Computed values

Compound & Space group & Theory & Result & measured \\
\hline
InHf3N2 & P63/mmc & r2SCAN meta-GGA & ρ 12.53 g/cm3; E_hull (compound itself excluded from the hull) 27 meV/atom; E_coh per atom 6.55 eV per atom; DOS(EF) 0.39 per eV per atom & - \\
PdO2 & Pnnm & r2SCAN+rVV10 & ρ 7.00 g/cm3; E_hull (compound itself excluded from the hull) 24 meV/atom; E_coh per atom 3.86 eV per atom & PdO2 (rutile, P42/mnm): density = 7.44 g/cm³ (powder, pycnometric) \\
monoclinic Y2O3 & C2/m & r2SCAN+rVV10 & ρ 5.50 g/cm3; E_hull (compound itself excluded from the hull) 22 meV/atom; E_coh per atom 7.35 eV per atom & density = 5.43 g/cm³ (monoclinic); Y2O3 (Ia-3): cohesive energy = 7.257 eV per atom (heats of formation) \\
Fe3Al3Si2 & P-1 & r2SCAN meta-GGA & ρ 5.14 g/cm3; E_hull (compound itself excluded from the hull) 20 meV/atom; E_coh per atom 4.52 eV per atom; DOS(EF) 0.23 per eV per atom & - \\
ScRu2Sb & Fm-3m & r2SCAN+rVV10 & ρ 9.68 g/cm3; E_hull (compound itself excluded from the hull) -109 meV/atom; E_coh per atom 5.77 eV per atom & - \\
Cs2Sb3As3Te & P21/c & r2SCAN+rVV10 & ρ 4.56 g/cm3; E_hull (compound itself excluded from the hull) 100 meV/atom; E_coh per atom 2.75 eV per atom & - \\
Fe2TcTl & I4/mmm & r2SCAN meta-GGA & ρ 11.05 g/cm3; E_hull (compound itself excluded from the hull) 212 meV/atom; E_coh per atom 4.21 eV per atom; DOS(EF) 0.60 per eV per atom & - \\
W4BeB4 & Cmcm & GGA-PBEsol & ρ 14.69 g/cm3; E_hull (compound itself excluded from the hull) 34 meV/atom; DOS(EF) 0.32 per eV per atom & - \\
HgZr5N4 & R-3m & revTPSS & ρ 8.41 g/cm3; DOS(EF) 0.54 per eV per atom & - \\
Mg8Cd7Sn16GeP32 & P1 & HSEsol & ρ 4.17 g/cm3 & - \\
CuBe3AlO5 & P63mc & r2SCAN+U & ρ 4.10 g/cm3; E_hull (compound itself excluded from the hull) 5 meV/atom & - \\
K2La2Zr3O10 & P21/c & r2SCAN meta-GGA & ρ 5.10 g/cm3; E_hull (compound itself excluded from the hull) 17 meV/atom; E_coh per atom 6.65 eV per atom & - \\